First-principles data

wurtzite aluminum nitride (P6₃mc), V(Al)-Hᵢ associate, charge +1, spin 3/2, about Cs symmetry, nucleus: Al with 4 N at 1.87 to 1.89 Å, 1.89 Å from the atom with the most spin, mean of 2 alike by PBEsol on HSE06 geometries (remark: a state with opposed spins is lower; the ground state is unsure; the isotropic part lacks core polarization) => isotropic ²⁷Al hyperfine coupling a -7.98 MHz, axial ²⁷Al hyperfine coupling b (A∥ = a + 2b) 0.26 MHz
alpha-alumina, point defect Cuᵢ, charge +2, spin 1/2, about Ci symmetry, nucleus: Al with 6 O at 1.81 to 2.07 Å, 2.83 Å from the atom with the most spin, mean of 2 alike by hybrid DFT (HSE06) (remark: the isotropic part lacks core polarization) => isotropic ²⁷Al hyperfine coupling a -2.21 MHz, axial ²⁷Al hyperfine coupling b (A∥ = a + 2b) 0.69 MHz